With r²SCAN+rVV10, we obtain for C11H8O4 (P-1, #2) an electron eff. mass (10° off the (100) normal) of 1.7 mₑ, a me* at 14° from the ab-plane normal of 7.3 mₑ and an electron effective mass at 9° from the b axis of 45 mₑ.